Computed values

[TASK on r²SCAN+rVV10 geometries] Sb-doped 2H-WS2 (P63/mmc) with 2.08% of S sites substituted (7.7×10²⁰ cm⁻³), bulk layered crystal, periodic array of neutral dopants, at the undoped r2SCAN+rVV10 lattice, no spin-orbit coupling (remark: not checked against measurements): number of mobile holes per impurity atom = 1
[CCSD(T)//ωB97X-D3(BJ)] gaseous GaCl3(SMe2), name: trichloro(dimethyl sulfide)gallium (remark: not checked against measurements): ionisation energy (vertical) = 10.65 eV, IP_ad (cation is a complex of weakly interacting fragments) = 9.43 eV, adiabatic EA (anion relaxes to weakly associated fragments) = 1.05 eV, vertical photodetachment energy of the anion (loosely associated fragments) = 3.47 eV
[optB86b-vdW on r²SCAN geometries] TiSi (space group Pnma), Re migration by the interstitial mechanism, axes b < c < a (remark: not checked against measurements): activation energy for migration in the [010] direction = 1.07 eV, 3D migration barrier = 1.52 eV, highest saddle-point energy along the Re diffusion path relative to bulk Re = 6.00 eV, E_int − E_min, with E_int for the true interstitial and E_min for the lowest-energy form, on a host site = 0.24 eV, migration barrier for purely interstitial diffusion, without occupying a host lattice site = 0.83 eV
[r2SCAN] C-type yttrium(III) oxide, substitutional N on the O site adjacent to an Y monovacancy (N_O–V_Y), charge +2, on the Y site with 6 O at 2.25 to 2.33 Å: Bader partial charge q on one oxygen atom lying 2.0 Å from the defect center = -0.75 e, Bader partial charge q on one oxygen atom lying 2.1 Å from the defect center = -0.74 e, average Bader charge of 2 O atoms 2.7 Å from the defect center = -1.43 e, average Bader charge of 2 Y atoms 3.3 Å from the defect center = 2.16 e, Bader partial charge q on one oxygen atom lying 3.3 Å from the defect center = -1.47 e, Bader partial charge q on one yttrium atom lying 3.4 Å from the defect center = 2.16 e
[HSE06-D3(BJ) on r²SCAN+rVV10 geometries] monolayer GaSe-type AlSe on a polar monolayer of CuInP2Se6, √3×√3 on 1×1 cells, rotated by 30°, the polar layer strained to fit, as the polar layer's dipole switches from away from GaSe-type AlSe to toward it (remark: not checked against measurements; probably too large, from the D3 term): energy change per unit area = -2.23 meV/Å^2
[r²SCAN on r²SCAN+rVV10 geometries] clean Cu(111) surface, C atom (in a molecule with no bond to the surface; bonded to 3 H and C; one of 3 alike) of intact adsorbed NEt3, coverage 1.14 per nm²: Bader charge on C in the ground state = 0.05 e
[r2SCAN] IrSi (space group Pnma), MnP-type structure, axes b < a < c, in shear on (100) along [010], other stresses relaxed: min. phonon freq. (12.2% shear strain, small-supercell q-points, excl. Γ acoustic modes, imaginary if < 0) = 1.79 THz
[RPBE//r²SCAN+rVV10] β-Si3N4 (0001) surface with NH2 and NH densities of 6.0 and 6.0 nm⁻², respectively, reaction N-H* + SiHCl3 → N-SiHCl2* + HCl (first ligand exchange), 1.50 nm² cell (remark: not checked against measurements): adsorption energy before reaction, E(adsorbed) − E(separated) = 0.40 eV
[HSE06] indium(III) phosphide (InP), substitutional Re on the In site (Re_In), net spin 1 μB at charge +1 and 0 μB at charge 0 (remark: such energies were too low in their lab check): vertical transition energy for radiative electron capture, initial charge state +1 = 0.69 eV, E_opt (vertical), electron photoionization to the conduction band from charge 0 = 0.89 eV, vertical transition energy for radiative hole capture, initial charge state 0 = 0.46 eV, vertical hole photoionization energy of the defect in charge state +1 = 0.66 eV
[optB86b-vdW on r²SCAN geometries] hexagonal niobium disilicide (NbSi2) (space group P6222), vacancy-assisted Mn migration, on Nb's site, paired with a vacancy of Nb: Mn magnetic moment at the saddle point = 1.44 Bohr magnetons
[r²SCAN-D4//ωB97X-D3(BJ)] the gas-phase dissociative electron attachment e⁻ + SbH2(OtBu) → SbH2 + OtBu⁻ (remark: not checked against measurements): 0 K thermochemical threshold energy = 0.81 eV
[r²SCAN ΔSCF on r²SCAN+rVV10 geometries] hydroxylated monoclinic HfO2 (-111) facet with 2.3 terminal OH and 2.3 μ-OH groups per nm², Br atom (in Br2HHfO; bonded to Hf) of the adsorbed product of the step O-HfBr3* + H2O → O-HfBr2(OH)* + HBr (earlier: HfBr4 binds at O-H and loses Br as HBr), coverage 0.76 per nm² (remark: not checked against measurements; the product may have lower forms): Br 3d5/2 BE shift (reference: Br attached to Hf in HfBr4 vapor) = -2.12 eV, initial-state component of the Br 3d5/2 binding energy shift with respect to Br bound to Hf in gaseous HfBr4 = -1.33 eV, final-state contribution to the Br 3d5/2 core-level shift relative to Br bonded to Hf in gas-phase HfBr4 = -0.79 eV
[r²SCAN+rVV10//rev-vdW-DF2] process Hf(NH3)F3(a) → Hf(NH2)(HF)F2(a) at the Hf/N-terminated HfN(100) surface (remark: the same calculation in rev-vdW-DF2 missed its lab check): Ea from the adsorbed reactant = 1.74 eV
[transition-state theory on RPBE//r²SCAN+rVV10] Au(111) clean surface, reaction H2O → OH* + H* (dissociative adsorption), 1.16 nm² cell (remark: r2SCAN+rVV10 missed its lab check on barriers): log10(rate/s⁻¹) per free site from the gas at 1 Torr, 100 °C = -26.6, log10(rate/s⁻¹) per free site from the gas at 1 Torr, 200 °C = -20.5, log10(rate/s⁻¹) per free site from the gas at 1 Torr, 300 °C = -16.5, log10(rate/s⁻¹) per free site from the gas at 1 Torr, 400 °C = -13.6
[DD-PBE0 on HSE06 geometries] anatase (titania), substitutional Cr on the Ti site (Cr_Ti), charge +1, spin 1/2, about Cs symmetry, nucleus: O with 1 Cr at 1.63 Å and 2 Ti at 2.24 to 2.35 Å, 1.63 Å from the atom with the most spin: ¹⁷O A_iso = 9.30 MHz, axial component of the ¹⁷O hyperfine tensor, (A∥ − A_iso)/2 = 9.65 MHz, quadrupolar coupling constant χ of oxygen-17 = 2.13 MHz, atomic spin population (Voronoi partitioning) = -0.143 electrons
[r²SCAN ΔSCF on r²SCAN+rVV10 geometries] clean W(110) surface, surface W atom (bonded to 10 W, and to N of the adsorbate; 0.2 Å above the adsorbate-free surface's top heavy atom; one of 3 alike) beside reacted Mo(NtBu)2(NMe2)2 (split into C10H24MoN3 (on W) and C2H6N (on W)), coverage 0.67 per nm² (remark: its lab check passed, but had no case like this; other products may be lower): W 4f7/2 binding energy (referenced to the Fermi level, calibrated to one measured line) = 31.35 eV, W 4f7/2 relative binding energy (substrate line set to zero) = -0.04 eV, initial-state component of the W 4f7/2 binding energy shift with respect to the substrate line = 0.10 eV, final-state relaxation term in BE(W 4f7/2) − BE(substrate W 4f7/2) = -0.14 eV